First-principles data

Calculations on a pair made of a substitutional Cl impurity at the C site and a substitutional vanadium impurity at the Si site in 4H-SiC (4H polytype, charge +1, spin 3/2, on the quasi-cubic site of C and the quasi-cubic site of Si, about Cs symmetry, nucleus: C with 4 Si at 1.86 to 1.89 Å, 6.65 Å from the atom with the most spin, mean of 2 alike) with r2SCAN on HSE06 geometries (remark: in a test radical the isotropic part was over 25% off the all-electron value) yield an isotropic HFCC for ¹³C of 12.1 MHz and a dipolar part of the ¹³C hyperfine interaction, (A∥ − A_iso)/2 of 0.42 MHz.
With r2SCAN on HSE06 geometries, we obtain for S on C's site next to interstitial C in C (Fd-3m) (charge +1, spin 1/2, about C1 symmetry, nucleus: C with 4 C at 1.50 to 1.56 Å, 2.19 Å from the atom with the most spin) (remark: in a test radical the isotropic part was over 25% off the all-electron value) an isotropic HFCC for ¹³C of 48.2 MHz and a dipolar part of the ¹³C hyperfine interaction, (A∥ − A_iso)/2 of 3.91 MHz.